According to r²SCAN+rVV10, the reaction O-Fe(iPr-amd)* + HCOOH → O-Fe(O2CH)* + HiPr-amd (co-reactant's ligand exchange; following O-H* + Fe(iPr-amd)2 → O-Fe(iPr-amd)* + HiPr-amd; the grafted Fe is bonded to one O and one OH of the surface; iPr-amd = N,N'-diisopropylacetamidinato) on α-cristobalite SiO2(101) with 4.9 single silanols per nm² (1.63 nm² cell) has a TS distance between the H and N atoms that become bonded of 1.64 angstrom, a TS distance between the Fe and O atoms that become bonded of 2.97 angstrom, a TS bond length of the O–H bond that is cleaved of 1.03 angstrom, a TS bond length of the shorter of the two Fe–N bonds that are cleaved of 2.06 angstrom, a R(Fe-N) in the transition-state geometry, longer of the two bonds broken of 2.13 angstrom and a lower bound on the magnitude of the imaginary frequency at the transition state of 79 cm^-1.